Computed values

crystal & symmetry & case & functional & remark & result \\
\hline
gaseous PtO(CH3)2 & - & - & ωB97X-D3(BJ) & - & dipole moment 4.01 D \\
diamond cubic Si & - & Fe$_\text{i}$, in the lowest form on its migration path & HSE06 & the same calculation in r2SCAN missed its lab check & relaxation volume in charge state 0 1.2 Å³ \\
Ir & Fm-3m & jump of one solute Si atom into a neighboring Ir vacancy, 2.72 Å jump with fractional vector 0, 0.5, 0.5 & RPBE + a wind-force scattering model & the same calculation in r2SCAN missed its lab check; its sign is often wrong in transition metals & electron-wind coefficient K = Z*$_{wind}$ ρ for current along the jump (negative for a push along the electron flow) 53 uOhm cm \\
bare (0001) face of ruthenium & - & reaction Ti(NMe2)4 → Ti(NMe2)3* + NMe2* (Ti(NMe2)4 = tetrakis(dimethylamido)titanium) at a full inhibitor layer of aniline (bound by aniline → C6H6N* + ½ H2; 1.9 per nm²), 1.57 nm² cell, gas at 10 Pa & transition-state theory on optB88-vdW//r2SCAN+rVV10 & not checked against measurements; from a constrained structure, not a true saddle; with estimated vibrations & log10 of the first-order rate constant for reaction of the adsorbed species, in s⁻¹, at 250 °C -6.0 \\